Calculated properties

compound, case, functional, remark, instantaneous restoring force experienced by the HfF5 moiety at time 144.4 fs [eV/Å], instantaneous restoring force experienced by the HfF5 moiety at time 170.65 fs [eV/Å], instantaneous restoring force experienced by the HfF5 moiety at time 196.11 fs [eV/Å], instantaneous restoring force experienced by the HfF5 moiety at time 224.36 fs [eV/Å]
"initially bare amorphous HfO2, then modified (O replaced by 2 F: 7.5 per nm²)", "recoil ejection of HfF5 from the surface, kick along the outward normal to the group HfF5 as a whole with ligands that it shared with its neighbours, which has 2 Hf-F and 4 F-Hf bonds to the surface and whose Hf lies 1.82 Å below the highest atom, 1.19 nm² cell at 0 K, one trajectory after a recoil of 16.5 eV", r²SCAN molecular dynamics, "may be off, as the trajectory didn't conserve energy well; a learned potential made the glass", 0.84, 0.48, 0.45, 0.45